Computed values

Calculations on rhombohedral RbK4CuBi2 (space group No. 166) with PET-MAD-S 1.6 (machine-learned potential) yield an elastic constant C44 of 2.17 GPa and a Poisson's ratio (Hill average) of 0.356.